First-principles data

Q: What does DFT (r2SCAN) give for the (111) surface of Ti3SbH (Pm-3m)?
A: The work function is 4.2 eV.

Q: What does DFT (r2SCAN) give for the (121) surface of Sr3Mg2In9 (Immm)?
A: The work function is 3.9 eV.

Task: estimate the DFT (r2SCAN) result for ZrNbN (210) (P4/nmm, tetragonal).
Answer: work function 3.3 eV

Q: What does DFT (r2SCAN) give for Y12Cu5In (101) (Immm, orthorhombic)?
A: The work function is 3.5 eV.

Task: estimate the DFT (r2SCAN) result for U2Ru5In (010) (Pbam, orthorhombic).
Answer: work function 4.1 eV

Task: estimate the DFT-PBEsol result for Hf2TiSi2 (201) (P4/mbm, tetragonal).
Answer: work function 4.3 eV

Task: estimate the DFT (r2SCAN) result for V2Mo13 (012) (P-1, triclinic).
Answer: work function 3.8 eV

Task: estimate the DFT (r2SCAN) result for Zr2ZnGa2 (111) (P4/mbm, tetragonal).
Answer: work function 4.2 eV

Q: What does DFT (r2SCAN) give for TiPdAu2 (100) (Pmmn, orthorhombic)?
A: The work function is 4.8 eV.

Task: estimate the r2SCAN+rVV10 result for CaPtCu (001) (Imma, orthorhombic).
Answer: work function 3.3 eV

Task: estimate the DFT (r2SCAN) result for Ta5Si3B (11-20) (P6_3/mcm, hexagonal).
Answer: work function 4.5 eV

Task: estimate the DFT (r2SCAN) result for VFe4 (102) (Fmmm, orthorhombic).
Answer: work function 3.8 eV

Q: What does DFT (r2SCAN) give for the (10-13) surface of Ti3MoIr2 (P-3m1)?
A: The work function is 4.4 eV.

Q: What does DFT-PBEsol give for Nb4CoSi (201) (P4/mcc, tetragonal) (no spin)?
A: The work function is 4.1 eV.

Task: estimate the DFT-PBEsol result for full-Heusler YPd2Sn (110).
Answer: work function 3.5 eV

Q: What does DFT (r2SCAN) give for Fe5Ge (31-1) (C2/m, monoclinic)?
A: The work function is 3.8 eV.

Q: What does r2SCAN+rVV10 give for CsMo3Te3 (11-20) (P6_3/m, hexagonal)?
A: The work function is 3.7 eV.

Task: estimate the DFT (r2SCAN) result for Zr3PbC (010) (Cmcm, orthorhombic).
Answer: work function 4.3 eV

Q: What does r2SCAN+rVV10 give for Sc3C (01-12) (P-3m1, trigonal)?
A: The work function is 3.1 eV.

Q: What does r2SCAN+rVV10 give for LuNi2Ge2 (103) (I4/mmm, tetragonal) (no spin)?
A: The work function is 4.4 eV.

Q: What does DFT (r2SCAN) give for YPdAg2 (112) (I4/mmm, tetragonal)?
A: The work function is 3.9 eV.

Task: estimate the DFT (r2SCAN) result for Pd5InAl2 (130) (Cmmm, orthorhombic).
Answer: work function 4.3 eV

Task: estimate the DFT (r2SCAN) result for CsCl-type ScMg (210).
Answer: work function 3.5 eV

Q: What does DFT (r2SCAN) give for the (111) surface of Pd9ZnSb2 (P4/mmm)?
A: The work function is 4.5 eV.